{"formula": "CaMn4Si5O15", "sg": "P-1", "xc": "r2SCAN+U", "net moment [μB/atom]": 0.00}
{"formula": "Ba-Sr-La compound BaSrLa2", "sg": "P4mm", "xc": "r2SCAN", "net moment [μB/atom]": 0.03}
{"formula": "Rh-Pt-Zn compound RhPt2Zn", "sg": "P4/mmm", "xc": "r2SCAN", "net moment [μB/atom]": 0.00}
{"formula": "silver titanium tin sulfide AgTiSnS4", "sg": "Imma", "xc": "r2SCAN", "net moment [μB/atom]": 0.00}
{"formula": "zinc iron rhodium oxide Zn2Fe3RhO8", "sg": "R-3m", "xc": "r2SCAN+U", "net moment [μB/atom]": 0.00}
{"formula": "CoSiF6", "sg": "R-3", "xc": "r2SCAN+U", "net moment [μB/atom]": 0.00}
{"formula": "K3GdGe3O8(OH)2", "sg": "Pnma", "xc": "r2SCAN", "net moment [μB/atom]": 0.37}
{"formula": "barium indium vanadium fluoride BaInVF6", "sg": "P3m1", "xc": "r2SCAN+U", "net moment [μB/atom]": 0.22}
{"formula": "silver copper fluoride AgCuF5", "sg": "P-1", "xc": "r2SCAN+U", "net moment [μB/atom]": 0.00}
{"formula": "yttrium chromium zinc carbide Y2Cr4Zn3C3", "sg": "C2/c", "xc": "r2SCAN", "net moment [μB/atom]": 0.00}
{"formula": "calcium iron nitride Ca6FeN5", "sg": "P6_3/mcm", "xc": "r2SCAN", "net moment [μB/atom]": 0.00}
{"formula": "Ba6PtN", "sg": "P-31m", "xc": "r2SCAN+rVV10", "net moment [μB/atom]": 0.17}
{"formula": "nickel iridium selenide NiIrSe4", "sg": "C2/m", "xc": "r2SCAN+rVV10", "net moment [μB/atom]": 0.00}
{"formula": "lithium europium rhodium nitride LiEu2RhN2", "sg": "Pmmm", "xc": "r2SCAN", "net moment [μB/atom]": 2.25}
{"formula": "potassium molybdenum bromide K3Mo2Br9", "sg": "P6_3/m", "xc": "r2SCAN+U+rVV10", "net moment [μB/atom]": 0.00}
{"formula": "Co-Rh-Pd compound Co2RhPd", "sg": "P4/mmm", "xc": "r2SCAN", "net moment [μB/atom]": 1.38}
{"formula": "ZrCoZn3", "sg": "P21/m", "xc": "r2SCAN", "net moment [μB/atom]": 0.00}
{"formula": "La2RuSi", "sg": "R3m", "xc": "r2SCAN+rVV10", "net moment [μB/atom]": 0.05}
{"formula": "Y-Sc compound YSc4", "sg": "I4/mmm", "xc": "r2SCAN", "net moment [μB/atom]": 0.20}
{"formula": "Ni9IrGe2", "sg": "P4/mmm", "xc": "r2SCAN", "net moment [μB/atom]": 0.37}
{"formula": "C12H14CoF2N2O8", "sg": "C2/m", "xc": "r2SCAN+rVV10", "net moment [μB/atom]": 0.08}
{"formula": "Ni-Pd-Pt-Ga compound NiPdPtGa", "sg": "Pmmm", "xc": "r2SCAN", "net moment [μB/atom]": 0.22}
{"formula": "K3Np2O5F2", "sg": "I4/mmm", "xc": "r2SCAN", "net moment [μB/atom]": 0.42}
{"formula": "thallium neptunium vanadium oxide TlNpVO6", "sg": "C2", "xc": "r2SCAN", "net moment [μB/atom]": 0.11}
{"formula": "CrCo5", "sg": "Cm", "xc": "r2SCAN", "net moment [μB/atom]": 0.92}
{"formula": "K3Ca(AsO4)2", "sg": "C2/m", "xc": "r2SCAN", "net moment [μB/atom]": 0.07}
{"formula": "Ni-Pd-Al compound Ni2Pd5Al", "sg": "Pbam", "xc": "r2SCAN", "net moment [μB/atom]": 0.00}
{"formula": "lithium calcium uranium telluride Li2CaUTe4", "sg": "P2/m", "xc": "r2SCAN+rVV10", "net moment [μB/atom]": 0.00}
{"formula": "cesium gallium uranium sulfide Cs3GaU3S8", "sg": "R-3m", "xc": "r2SCAN+rVV10", "net moment [μB/atom]": 0.40}
{"formula": "La4RhTe3", "sg": "P2/c", "xc": "r2SCAN+rVV10", "net moment [μB/atom]": 0.12}
{"formula": "U2ReSi3", "sg": "P63/mmc", "xc": "r2SCAN", "net moment [μB/atom]": 0.50}
{"formula": "K3Mn2Br5Cl2", "sg": "I4/mmm", "xc": "r2SCAN+U+rVV10", "net moment [μB/atom]": 0.00}